DFT results

Formula	Symmetry	Theory	Calculated E_g^dir [eV]
B₄AlP₃As₂	#44	PBE0	2.365